{"formula": "pair of In₂S₃ monolayers isostructural with α-In₂Se₃ and stacked as AbBcA (lower, fourfold side down) and BaCcB (upper, fourfold side up)", "case": "4 GPa pressure applied perpendicular to the layers, first letter is the lowest site, anion sites in capitals", "xc": "r²SCAN+rVV10", "remark": "not checked against measurements; a layer's own planes slip at some shifts, so it may keep its form only by symmetry", "van der Waals gap (distance between facing atomic planes) [Å]": 2.559, "electrostatic potential step Δφ across the slab (vacuum above minus below) [mV]": 5.9, "interlayer shear phonon frequency with the layers treated as rigid [cm^-1]": 25.9, "rigid-layer breathing mode frequency [cm^-1]": 44.4, "average electrostatic potential at the top-layer atoms relative to the bottom-layer atoms [mV]": 4.7, "net electron gain of the top layer from the bottom layer [×10¹² cm⁻²]": -1.03}
{"formula": "bilayer of ZrSSe (S-Zr-Se from the bottom) on ZrSSe (Se-Zr-S from the bottom) in AcB CaB stacking", "case": "site order: bottom to top, uppercase = anion", "xc": "rev-vdW-DF2", "remark": "not checked against measurements; sensitive to the choice of valence shells", "van der Waals gap (distance between facing atomic planes) [Å]": 2.989}